DFT results

r²SCAN gives an In atom (neighbours O at 2.09, 2.10, 2.14, 2.15 and 2.20 Å; nearest metal In at 3.23 Å; 2.67 Å from the defect) at interstitial H (charge 0; as H on metal; nearest metals Zn at 1.9 Å, In at 2.7 Å, Ga at 2.9 Å, Ga at 3.2 Å and In at 3.2 Å) in amorphous InGaZnO₄ (a-InGaZnO₄) (remark: a learned potential made the glass; the structure isn't a minimum in HSE06; this form is never the stable one in HSE06) a net s spin on the atom (in its PAW sphere) of -0.003 electrons, a net p spin on the atom (in its PAW sphere) of -0.002 electrons and a net d spin on the atom (in its PAW sphere) of 0.003 electrons.
r²SCAN gives a Ga atom (neighbours O at 1.80, 1.84 and 1.84 Å; nearest metal Ga at 3.01 Å; 1.86 Å from the defect) with the most spin in its sphere at an O vacancy (charge +1; the missing O was bonded to 1 In and 2 Ga; nearest metals Ga at 1.8 Å, Ga at 1.9 Å, In at 2.7 Å, Zn at 3.4 Å and In at 3.5 Å) in a-In–Ga–Zn–O with cation ratio In:Ga:Zn = 1:3:2 (remark: a learned potential made the glass; this form is never the stable one in HSE06) a net s spin on the atom (in its PAW sphere) of 0.044 electrons, a net p spin on the atom (in its PAW sphere) of 0.073 electrons and a net d spin on the atom (in its PAW sphere) of 0.012 electrons.
LAK on r2SCAN geometries gives an H atom (neighbours Zn at 1.74 Å (which has 4 O), Zn at 1.79 Å (4 O), In at 2.30 Å (6 O); nearest O at 2.24 and 2.36 Å) with the most spin in its sphere at interstitial H (charge 0; as H on metal; nearest metals Zn at 1.7 Å, Zn at 1.8 Å, In at 2.3 Å, In at 2.7 Å and Zn at 3.5 Å) in a-In-Zn-O (cation ratio In:Zn = 1:2) (remark: a learned potential made the glass; this form is never the stable one in HSE06) a net s spin on the atom (in its PAW sphere) of 0.197 electrons.
HSE06 on r2SCAN geometries predicts that a Ga atom (neighbours O at 1.92, 1.96, 2.02, 2.08, 2.10 and 2.21 Å; nearest metal Zn at 2.96 Å; 4.66 Å from the defect) at an O vacancy (charge +1; the missing O was bonded to 1 Ga and 2 Zn; nearest metals Zn at 1.7 Å, Ga at 1.9 Å, Zn at 2.1 Å, Ga at 3.1 Å and Ga at 3.4 Å) in amorphous Ga-Zn oxide (Ga:Zn = 1:1) (remark: a learned potential made the glass; this form is never the stable one in HSE06) has a net s spin on the atom (in its PAW sphere) of 0.001 electrons, a net p spin on the atom (in its PAW sphere) of 0.001 electrons and a net d spin on the atom (in its PAW sphere) of 0.000 electrons.
HSE06 on r2SCAN geometries gives a Zn atom (neighbours O at 1.90, 2.06, 2.09 and 2.10 Å; H at 1.72 Å; nearest metal Zn at 2.86 Å; 1.72 Å from the defect) at interstitial H (charge 0; as H on metal; nearest metals Zn at 1.7 Å, Zn at 2.0 Å, Zn at 2.0 Å, Zn at 2.7 Å and Zn at 3.1 Å) in a-In-Zn-O (cation ratio In:Zn = 1:3) (remark: a learned potential made the glass; the structure isn't a minimum in HSE06; this form is never the stable one in HSE06) a net s spin on the atom (in its PAW sphere) of 0.008 electrons, a net p spin on the atom (in its PAW sphere) of 0.009 electrons and a net d spin on the atom (in its PAW sphere) of 0.055 electrons.
LAK on r2SCAN geometries gives a Ga atom (neighbours O at 1.89, 1.90, 1.92, 2.04 and 2.07 Å; nearest metal Ga at 2.93 Å; 4.33 Å from the defect) at an O vacancy (charge +1; the missing O was bonded to 3 Ga; nearest metals Ga at 1.8 Å, Ga at 2.0 Å, Ga at 2.3 Å, Ga at 3.2 Å and Ga at 3.7 Å) in a-Ga-Zn-O (cation ratio Ga:Zn = 5:1) (remark: a learned potential made the glass; this form is never the stable one in HSE06) a net s spin on the atom (in its PAW sphere) of 0.003 electrons, a net p spin on the atom (in its PAW sphere) of 0.003 electrons and a net d spin on the atom (in its PAW sphere) of 0.001 electrons.
HSE06 on r2SCAN geometries gives an H atom (neighbours Zn at 1.94 Å (which has 4 O); nearest O at 2.18 and 2.59 Å) with the most spin in its sphere at interstitial H (charge 0; as H on metal; nearest metals Zn at 1.9 Å, Ga at 2.7 Å, Ga at 3.0 Å, Ga at 3.2 Å and Zn at 3.4 Å) in a-In–Ga–Zn–O with cation ratio In:Ga:Zn = 1:2:1 (remark: a learned potential made the glass; the structure isn't a minimum in HSE06; this form is never the stable one in HSE06) a net s spin on the atom (in its PAW sphere) of 0.316 electrons.
r²SCAN gives a Ga atom (neighbours O at 1.83, 1.83, 1.88 and 1.98 Å; nearest metal Ga at 2.81 Å; 2.06 Å from the defect) at an O vacancy (charge +1; the missing O was bonded to 1 In and 2 Ga; nearest metals Ga at 2.1 Å, In at 2.1 Å, Ga at 2.6 Å, Ga at 2.9 Å and Ga at 3.4 Å) in amorphous In-Ga oxide (In:Ga = 1:5) (remark: a learned potential made the glass; it may ionize in a larger cell; this form is never the stable one in HSE06) a net s spin on the atom (in its PAW sphere) of 0.020 electrons, a net p spin on the atom (in its PAW sphere) of 0.012 electrons and a net d spin on the atom (in its PAW sphere) of 0.005 electrons.
LAK on r2SCAN geometries predicts that a Ga atom (neighbours O at 1.82, 1.83 and 1.88 Å; nearest metal Ga at 2.98 Å; 2.65 Å from the defect) with the most spin in its sphere at an O vacancy holding one H (charge 0; as H on metal; the missing O was bonded to 3 In and 1 Ga; nearest metals In at 2.1 Å, In at 2.4 Å, Ga at 2.6 Å, In at 3.0 Å and In at 3.0 Å) in a-In–Ga–Zn–O with cation ratio In:Ga:Zn = 4:1:1 (remark: a learned potential made the glass; this form is never the stable one in HSE06) has a net s spin on the atom (in its PAW sphere) of 0.098 electrons, a net p spin on the atom (in its PAW sphere) of 0.116 electrons and a net d spin on the atom (in its PAW sphere) of 0.005 electrons.
HSE06 on r2SCAN geometries predicts that an In atom (neighbours O at 2.08, 2.13, 2.13, 2.15, 2.16 and 2.56 Å; nearest metal Zn at 2.99 Å; 4.53 Å from the defect) at an O vacancy holding one H (charge 0; as H on metal; the missing O was bonded to 1 In and 3 Zn; nearest metals Zn at 1.9 Å, Zn at 2.2 Å, In at 2.2 Å, Zn at 2.4 Å and Zn at 3.2 Å) in amorphous In-Ga-Zn oxide (In:Ga:Zn = 2:1:3) (remark: a learned potential made the glass; it may ionize in a larger cell; this form is never the stable one in HSE06) has a net s spin on the atom (in its PAW sphere) of 0.003 electrons, a net p spin on the atom (in its PAW sphere) of 0.003 electrons and a net d spin on the atom (in its PAW sphere) of 0.001 electrons.
LAK on r2SCAN geometries predicts that a Zn atom (neighbours O at 1.97, 2.01, 2.03 and 2.18 Å; nearest metal Ga at 2.98 Å; 2.59 Å from the defect) at interstitial H (charge 0; as H on metal; nearest metals Ga at 1.9 Å, Zn at 2.6 Å, Ga at 2.7 Å, Ga at 2.8 Å and In at 2.9 Å) in amorphous In-Ga-Zn oxide (In:Ga:Zn = 2:1:1) (remark: a learned potential made the glass; this form is never the stable one in HSE06) has a net s spin on the atom (in its PAW sphere) of -0.002 electrons, a net p spin on the atom (in its PAW sphere) of -0.003 electrons and a net d spin on the atom (in its PAW sphere) of 0.001 electrons.
r²SCAN predicts that a Zn atom (neighbours O at 1.87, 1.95, 2.02 and 2.11 Å; nearest metal Ga at 2.76 Å; 4.25 Å from the defect) at an O vacancy (charge +1; the missing O was bonded to 2 In and 1 Ga; nearest metals In at 2.1 Å, Ga at 2.5 Å, In at 2.6 Å, Zn at 3.1 Å and In at 4.0 Å) in a-In–Ga–Zn–O with cation ratio In:Ga:Zn = 1:1:2 (remark: a learned potential made the glass; this form is never the stable one in HSE06) has a net s spin on the atom (in its PAW sphere) of 0.007 electrons, a net p spin on the atom (in its PAW sphere) of 0.006 electrons and a net d spin on the atom (in its PAW sphere) of 0.000 electrons.
HSE06 on r2SCAN geometries predicts that a Zn atom (neighbours O at 1.91, 1.94 and 1.95 Å; nearest metal Ga at 3.03 Å; 2.52 Å from the defect) at an O vacancy holding one H (charge 0; as H on metal; the missing O was bonded to 1 In and 2 Zn; nearest metals Zn at 1.8 Å, In at 2.2 Å, Zn at 2.5 Å, Zn at 2.8 Å and Zn at 3.0 Å) in a-In–Ga–Zn–O with cation ratio In:Ga:Zn = 1:3:6 (remark: a learned potential made the glass; it may ionize in a larger cell; this form is never the stable one in HSE06) has a net s spin on the atom (in its PAW sphere) of 0.030 electrons, a net p spin on the atom (in its PAW sphere) of 0.028 electrons and a net d spin on the atom (in its PAW sphere) of 0.007 electrons.
HSE06 on r2SCAN geometries predicts that a Zn atom (neighbours O at 1.86, 1.90 and 1.97 Å; nearest metal Ga at 2.83 Å; 2.01 Å from the defect) at an O vacancy (charge +1; the missing O was bonded to 1 In, 1 Ga and 1 Zn; nearest metals Ga at 1.7 Å, Zn at 2.0 Å, In at 2.1 Å, In at 3.3 Å and Zn at 3.4 Å) in a-In–Ga–Zn–O with cation ratio In:Ga:Zn = 2:1:2 (remark: a learned potential made the glass; the structure isn't a minimum in HSE06; this form is never the stable one in HSE06) has a net s spin on the atom (in its PAW sphere) of 0.006 electrons, a net p spin on the atom (in its PAW sphere) of 0.028 electrons and a net d spin on the atom (in its PAW sphere) of 0.020 electrons.
r²SCAN gives a Zn atom (neighbours O at 1.96, 1.99, 2.00, 2.08 and 2.19 Å; nearest metal Ga at 2.79 Å; 4.41 Å from the defect) at interstitial H (charge 0; as H on metal; nearest metals Zn at 1.7 Å, Zn at 1.8 Å, Zn at 2.1 Å, Ga at 3.3 Å and Ga at 3.5 Å) in a-Ga-Zn-O (cation ratio Ga:Zn = 2:1) (remark: a learned potential made the glass; this form is never the stable one in HSE06) a net s spin on the atom (in its PAW sphere) of -0.006 electrons, a net p spin on the atom (in its PAW sphere) of -0.004 electrons and a net d spin on the atom (in its PAW sphere) of 0.049 electrons.
HSE06 on r2SCAN geometries predicts that an O atom (neighbours Ga at 1.87 Å (which has 4 O), Zn at 1.92 Å (3 O), Ga at 2.08 Å (5 O), Zn at 2.36 Å (4 O); 3.15 Å from the defect) at an O vacancy holding one H (charge 0; as H on metal; the missing O was bonded to 2 Ga and 1 Zn; nearest metals Ga at 1.7 Å, Ga at 2.0 Å, Zn at 2.2 Å, Ga at 3.3 Å and Ga at 3.3 Å) in amorphous In-Ga-Zn oxide (In:Ga:Zn = 1:4:1) (remark: a learned potential made the glass; it may ionize in a larger cell; this form is never the stable one in HSE06) has a net s spin on the atom (in its PAW sphere) of 0.008 electrons and a net p spin on the atom (in its PAW sphere) of 0.039 electrons.
LAK on r2SCAN geometries gives an O atom (neighbours Ga at 1.79 Å (which has 3 O), Zn at 1.93 Å (4 O), Zn at 2.04 Å (4 O); 2.87 Å from the defect) at an O vacancy (charge +1; the missing O was bonded to 1 Ga and 2 Zn; nearest metals Ga at 1.8 Å, Zn at 1.9 Å, Zn at 2.0 Å, Zn at 3.2 Å and Ga at 3.2 Å) in a-Ga-Zn-O (cation ratio Ga:Zn = 1:5) (remark: a learned potential made the glass; this form is never the stable one in HSE06) a net s spin on the atom (in its PAW sphere) of 0.003 electrons and a net p spin on the atom (in its PAW sphere) of 0.067 electrons.
HSE06 on r2SCAN geometries predicts that a Ga atom (neighbours O at 1.87, 1.88, 1.91 and 2.05 Å; nearest metal Ga at 2.75 Å; 1.94 Å from the defect) at an O vacancy holding one H (charge 0; as H on metal; the missing O was bonded to 3 Ga; nearest metals Ga at 1.8 Å, Ga at 1.9 Å, Ga at 2.1 Å, Ga at 3.1 Å and Ga at 3.3 Å) in amorphous Ga₂O₃ (a-Ga₂O₃) (remark: a learned potential made the glass; this form is never the stable one in HSE06) has a net s spin on the atom (in its PAW sphere) of 0.046 electrons, a net p spin on the atom (in its PAW sphere) of 0.047 electrons and a net d spin on the atom (in its PAW sphere) of 0.010 electrons.